First-principles data

| compound | space group | case | theory | remark | result | lab value |
|---|---|---|---|---|---|---|
| monoclinic TiZr2Se6 | C2/m | - | MS-B86bl | doubtful: it includes the strain energy of another functional's geometry | ΔH_f -1.25 eV atom⁻¹ | - |
| orthorhombic SnO2 (001) | Pnma | 16.9 Å film | r2SCAN | - | ionisation energy 8.41 eV | SnO2 (P42/mnm): ionisation energy = 8.6 eV |